DFT results

r2SCAN meta-GGA gives Zr3Nb2Sn2Si [Ima2] a volume of 20 A^3/atom.
r2SCAN meta-GGA predicts that the (101) surface of RbNiO2 [I-42d] (remark: may be polar) has a surface energy σ of 0.7 J/m².
r2SCAN meta-GGA gives La3Mn2N5 [Immm] a G of 87 GPa and a Young modulus of 219 GPa.
r2SCAN meta-GGA gives VWB [Pnma] a G of 202 GPa and a Young modulus of 497 GPa.
r2SCAN+U gives Fe2TiO5 [Pc] a largest local moment of 3.88 μ_B, a J_s of 0.00 T and an energy by which FM order is favored over the best competing order of -195.3 meV per magnetic atom.
r2SCAN+rVV10 gives YMoSbO7 [P63mc] a heat of formation of -2.2 eV atom⁻¹.
HSE06 hybrid DFT predicts that CsRbCu4F12 [Pmn21] has a calculated smallest valence-to-conduction band separation at the same k-point of 0.91 eV.
r2SCAN meta-GGA gives rutile palladium dioxide (ISPIN = 1) a heat of formation of -0.4 eV atom⁻¹.
r2SCAN meta-GGA gives W2Mo2Mn [Cmme] a ρ_calc of 13.14 g/cm^3, an energy relative to the most stable decomposition products of 34 meV atom⁻¹, a crystal binding energy relative to isolated atoms of 6.06 eV atom⁻¹ and an electronic DOS g(E_F) of 0.55 per eV per atom.
r2SCAN+U gives MnFe6In3GaTiO18 [Pnn2] a volume of 11 A^3/atom.
r2SCANh predicts that Ba2InTaO6 [Fm-3m] has a calculated smallest valence-to-conduction band separation at the same k-point of 5.74 eV, a calculated band gap in the presence of spin-orbit coupling of 5.65 eV, a ρ_calc of 7.78 g/cm^3 and an energy relative to the most stable decomposition products of -75 meV atom⁻¹.
r2SCAN meta-GGA gives V5Pd2Au4 [I4/mmm] a largest local moment of 1.73 μ_B, a J_s of 0.06 T, a Fermi-level spin polarization magnitude of 25 % and an energy by which FM order is favored over the best competing order of -45 meV per magnetic atom.
r2SCAN meta-GGA predicts that FeTaO4 (iron(III) tantalate) [Cm] has a volume of 13 A^3/atom.
r2SCAN+rVV10 predicts that Na6Cd2O2(O2)3 [P-6m2] has a volume of 12 A^3/atom.
r2SCAN meta-GGA predicts that FeHfTe2 [P3m1] has a bulk modulus of 27 GPa.
the learned potential PET-MAD, at its own relaxed structure and not DFT's gives Cu3Te [P-3m1] a MLIP-relaxed volume of 18.80 A^3/atom, a ML-potential energy of formation for structures optimised with the same potential of 0.122 eV atom⁻¹ and a MLIP energy above competing phases (MLIP-relaxed structures) of 176 meV atom⁻¹.